DFT results

PBEsol run on KTl2TaSe4 (I-42m) finished: bulk elastic modulus = 21 GPa